- monoclinic ZnInGeAs3(100) surface (space group Cm, monoclinic), outermost layer Zn, subsurface As: r2SCAN+rVV10 work function Φ 5.36 eV
- La3HfBi5 (space group P63/mcm), (0001) surface, ending in half a plane of HfBi2 over La3Bi3: r2SCAN+rVV10 work function Φ 3.73 eV
- cesium-intercalated graphite (CsC8) (space group P6222, hexagonal), (0001)-oriented surface, outermost layer a half-occupied layer of Cs, subsurface 8 C: r²SCAN work function Φ 1.99 eV
- Sr2Mg17 (space group P63/mmc), (10-11) surface, ending in 3 Mg over Sr: r²SCAN work function Φ 3.45 eV
- rhombohedral Ti3Ni4Zn intermetallic (space group R-3m, rhombohedral), (01-12)-oriented surface, outermost layer a half-occupied layer of Ni, subsurface Ni and 2 Ti: r²SCAN work function Φ 4.03 eV
- tetragonal LaCr4Al8 intermetallic (space group I4/mmm, tetragonal), (101)-oriented surface, outermost layer a half-occupied layer of Al, subsurface Al and Cr2Al2: r²SCAN work function Φ 4.38 eV
- L12 TiZn3 (space group Pm-3m), (110) surface, ending in half a plane of Zn over TiZn: r²SCAN work function Φ 4.10 eV
- hexagonal HfPtAl intermetallic (space group P-62m, hexagonal), (11-21)-oriented surface, outermost layer PtAl, subsurface Hf: r²SCAN work function Φ 4.41 eV